First-principles data

## dehydroxylated α-quartz SiO₂(0001) with siloxane bridges, etch step (*O)SiF3 + HCl(g) → *OH + SiClF3(g) (HCl breaking the last Si-O back bond; once the site has reacted with 3 HF), computational cell spanning 1.44 nm² in the surface plane
HSE06-D3(BJ)//r2SCAN+rVV10 results
remark: one edge is a state of the slab's back
lowest unoccupied level of the slab (after the step, with any gaseous product gone, relative to vacuum): -1.90 eV